DFT results

SevenNet-0 (machine-learned potential) predicts that C₂Cr₂TaTi (P4mm, no. 99) has a polycrystalline shear modulus in the Voigt-Reuss-Hill approximation of 80.37 GPa, a Young's modulus (Voigt–Reuss–Hill average) of 219.4 GPa, a single-crystal elastic constant C11 of 341.6 GPa, a single-crystal elastic constant C12 of 259.0 GPa, a single-crystal elastic constant C13 of 198.5 GPa and a single-crystal elastic constant C33 of 440.2 GPa.
PET-OMat-S (machine-learned potential) predicts that HfK₂MoO₆ (P4/mmm, no. 123) has a polycrystalline shear modulus in the Voigt-Reuss-Hill approximation of 99.09 GPa, a Young's modulus (Voigt–Reuss–Hill average) of 242.5 GPa, a single-crystal elastic constant C11 of 351.3 GPa, a single-crystal elastic constant C12 of 56.26 GPa, a single-crystal elastic constant C13 of 56.66 GPa and a single-crystal elastic constant C33 of 282.1 GPa.